Calculated properties

At the PBEsol level, ordered Mg0.5Zn0.5Se (space group P-4m2) shows a stiffness matrix element C33 of 73.71 GPa, a stiffness matrix element C44 of 26.23 GPa, a VRH Poisson's ratio of 0.341, a longitudinal sound velocity vl (polycrystalline) of 4.399 km/s, a transverse elastic wave velocity in the polycrystal of 2.163 km/s and a Debye temperature from elastic constants of 249.8 K.

According to MS2, MgZnO2 (space group P4/mmm) (+1.2% biaxial strain in the (001) plane) has an electron effective mass of 0.23 m_e.

According to PBE, fcc Cu (-1.5% biaxial strain in the (001) plane) has a computed band gap of 0.00 eV. When unstrained Cu (Fm-3m) is measured, the band gap is 0 eV (a metal, no gap).

At the PBEsol level, ordered Sc0.5Al0.5N (space group P3m1) shows a lowest zone-center optical phonon frequency (negative if imaginary) of 209.4 cm-1.